1. gas-phase reaction [Ga(CF3)3]2 → 2 Ga(CF3)3: a collision-limit estimate on PBE0-D3(BJ) (remark: not checked against measurements; the dimer is a loose pair) log10(k∞,max/s⁻¹) at 200 °C 12.5
2. the reaction IrCl(CO)3(g) + 1/4 N2H4(g) → Ir(s) + 3 CO(g) + 1/4 N2(g) + HCl(g): rev-vdW-DF2 (remark: this method missed its lab check, putting depositions too far uphill) reaction energy (electronic) 1.88 eV, Gibbs free energy of reaction at 200 °C and 1 bar partial pressure of each gas -0.32 eV, Gibbs free energy of reaction at 300 °C and 1 bar partial pressure of each gas -0.72 eV, Gibbs free energy of reaction at 400 °C and 1 bar partial pressure of each gas -1.12 eV
3. BaMgSi (barium magnesium silicide) (P4/nmm, #129), at the r2SCAN equilibrium geometry: DFT (PBEsol) ρ₀λ product along a (constant mean free path approximation) 91.3 ×10⁻¹⁶ Ω m², c-axis ρ₀λ figure of merit in the constant-mean-free-path approximation 211 ×10⁻¹⁶ Ω m², ρλ product (constant mean free path, from the direction-averaged conductivity) 113 ×10⁻¹⁶ Ω m²
4. beta-silicon nitride, N-site C (C_N), N site type: 3 × Si at mean 1.73 Å, spin polarization 1 μB at q = 0 and 0 μB at q = -1, metastable minimum used for q = -1: hybrid DFT (HSE06) (remark: such energies were too low in their lab check) vertical photoluminescence energy for electron capture at charge 0 2.44 eV, vertical defect-to-conduction-band transition energy, initial charge -1 4.13 eV, photon energy of vertical emission on hole capture at charge -1, if radiative 1.64 eV, vertical valence-band-to-defect transition energy, initial charge 0 3.32 eV